DFT results

Crystal  Space group  Case  Method  Remark  Result
NiAs-type CoSe  P63/mmc  (10-10) surface, ending in Se over 2 Co  DFT (r2SCAN)  -  work function 5.41 eV
Cs₂CeCl₆(0001) surface  P3̄m1  outermost layer Cs, subsurface 3 Cl, from the bulk band edges  r²SCAN+rVV10  -  ionization potential 7.22 eV
AgCrF<sub>4</sub>  No. 14  (100)-oriented surface, terminated by a half-occupied layer of Ag, with F beneath, from the bulk band edges  r²SCAN+U  -  electron affinity 3.26 eV
Mg2(BO3)F  Pnma  B vacancy  r²SCAN with HSE06 band edges  -  transition level above valence band (-2/-3) 4.28 eV; transition level below conduction band (-2/-3) 2.26 eV
CuMn(PO4)2  P21/m  (010) surface, ending in O over O, CuMnP2O4 and 2 O  DFT (r2SCAN)  -  surface energy 0.43 J/m²
MgCdO<sub>2</sub>  No. 166  (10-17)-oriented surface, terminated by a half-occupied layer of O, with Cd beneath, from the bulk band edges  hybrid DFT (HSE06)  -  ionization potential 6.21 eV
Ca<sub>4</sub>MnF<sub>10</sub>  No. 166  (0001)-oriented surface, F-terminated, with Ca, F, F, Ca, F and F beneath, from the bulk band edges  r²SCAN+U  -  electron affinity 1.18 eV
Zn<sub>2</sub>TiO<sub>4</sub>  No. 95  N-on-O substitution (N<sub>O</sub>), Wyckoff position 8d at (0.02, 0.26, 0.25)  hybrid DFT (HSE06)  -  transition level above valence band (0/-1) 1.45 eV; transition level below conduction band (0/-1) 2.71 eV
Y<sub>6</sub>WO<sub>12</sub>  No. 148  interstitial Y (Y<sub>i</sub>)  r²SCAN with HSE06 band edges  further charges may be stable  zero phonon line (hole capture at charge +2) 2.89 eV; relaxation energy (hole capture at charge +2) 0.93 eV; emission peak if radiative (hole capture at charge +2) 1.96 eV; emission width at 300 K (hole capture at charge +2) 0.65 eV
Ti3O3N2  Cmcm  Tm on Ti's site, site 4c at 0 0.2 0.25, in equilibrium with the phases into which the crystal would decompose  r²SCAN with HSE06 band edges  -  formation energy with Fermi level at valence band top (charge 0) 3.54 eV; formation energy with Fermi level at valence band top (charge -1) 3.54 eV
Nd2(C2O4)3·6H2O  P-1  (001) surface, ending in H over CO, from the bulk band edges  r²SCAN+rVV10  4f levels left out  ionization potential 5.42 eV
Sr<sub>6</sub>Sc<sub>2</sub>Al<sub>4</sub>O<sub>15</sub>  No. 5  (201)-oriented surface, terminated by a half-occupied layer of SrO, with SrAlO beneath, from the bulk band edges  DFT (r2SCAN)  -  ionization potential 5.12 eV